According to DFT (PBEsol), TaTiW$_2$ (P2/m) (remark: without LO-TO splitting) has a maximum zone-center phonon frequency (no LO-TO splitting) of 271 cm^-1.
At the rVV10 level, TiSnTe$_4$ (P3m1) (-0.75% biaxial strain in the (0001) plane) (remark: without LO-TO splitting) shows a maximum zone-center phonon frequency (no LO-TO splitting) of 221 cm^-1.
According to MACE-MPA-0 (machine-learned potential), Rb2SCl4IBr (I4mm) (remark: without LO-TO splitting) has a maximum zone-center phonon frequency (no LO-TO splitting) of 296 cm^-1.
At the MACE-MPA-0 (machine-learned potential) level, Zr$_6$C$_5$ (C2/m) (remark: without LO-TO splitting) shows a maximum zone-center phonon frequency (no LO-TO splitting) of 629 cm^-1.
According to DFT (PBEsol), CaZnOS (P6$_3$mc) (+1.5% uniaxial strain along [11-20]) (remark: without LO-TO splitting) has a maximum zone-center phonon frequency (no LO-TO splitting) of 602 cm^-1.
According to PET-MAD-S 1.6 (machine-learned potential), AlGeP (P3m1) (remark: without LO-TO splitting) has a maximum zone-center phonon frequency (no LO-TO splitting) of 440 cm^-1.
According to HSE06 hybrid DFT, Cs2SrCdBi2 (P-4m2) (remark: without LO-TO splitting) has a maximum zone-center phonon frequency (no LO-TO splitting) of 138 cm^-1.
According to HSE06 hybrid DFT, In$_2$Si$_2$S$_3$O$_3$ (P1) (-1% uniaxial strain along [001]) (remark: without LO-TO splitting) has a maximum zone-center phonon frequency (no LO-TO splitting) of 888 cm^-1.
According to r2SCAN meta-GGA, InGaAl2N4 (P3m1) (remark: without LO-TO splitting) has a maximum zone-center phonon frequency (no LO-TO splitting) of 806 cm^-1.
According to DFT (PBEsol), LuCuO$_2$ (P6$_3$/mmc) (-1.5% biaxial strain in the (10-10) plane, other dimensions held) (remark: without LO-TO splitting) has a maximum zone-center phonon frequency (no LO-TO splitting) of 777 cm^-1.
According to PET-OMat-S (machine-learned potential), Hf$_2$VCN$_2$ (Cm) (remark: without LO-TO splitting) has a maximum zone-center phonon frequency (no LO-TO splitting) of 623 cm^-1.
According to r2SCAN meta-GGA, Tl2SiSe3 (P-1) (-2.4% biaxial strain in the (001) plane, other dimensions held) (remark: without LO-TO splitting) has a maximum zone-center phonon frequency (no LO-TO splitting) of 458 cm^-1.
According to r2SCAN+D3(BJ), ZrWS$_4$ (P$\bar{6}$m2) (remark: without LO-TO splitting) has a maximum zone-center phonon frequency (no LO-TO splitting) of 416 cm^-1.
According to GFN1-xTB (tight binding), GeBi$_2$SeTe$_3$ (R3m) (remark: without LO-TO splitting) has a maximum zone-center phonon frequency (no LO-TO splitting) of 229 cm^-1.
At the PET-OMAD-S (machine-learned potential) level, Ag2CdSiSe4 (I-42m) (remark: without LO-TO splitting) shows a maximum zone-center phonon frequency (no LO-TO splitting) of 397 cm^-1.
According to DFT (PBEsol), Mo$_4$N$_3$ (R$\bar{3}$m) (remark: without LO-TO splitting) has a maximum zone-center phonon frequency (no LO-TO splitting) of 650 cm^-1.